Co [P63/mmc, No. 194], free-standing 0.58 nm diameter [0001] nanowire, temperature 300 K, axial current flow, 10 atoms in the 1D unit cell
functional: PBEsol
remark: not checked against measurements; a lower magnetic state may have been missed
ballistic conductance (Fermi level shifted by -0.2 eV): 4.21 G₀
ballistic conductance (Fermi level shifted by -0.1 eV): 5.07 G₀
ballistic conductance (Fermi level shifted by +0.1 eV): 5.26 G₀
ballistic conductance (Fermi level shifted by +0.2 eV): 5.96 G₀

otherwise hydrogen-covered silicon (110) face, gain peak (mostly the Si-H stretch of SiH bonded to Si) in the infrared difference spectrum (after less before, reacting groups only, field normal to the surface, 20 cm-1 line width) of the step SiH3* → SiH* + H2(g) (at two bonded surface atoms (Si-SiH3 and Si-H)), simulation cell of 1.3 nm²
functional: r²SCAN+rVV10
remark: the product may have lower forms
harmonic wavenumber: 2021 cm-1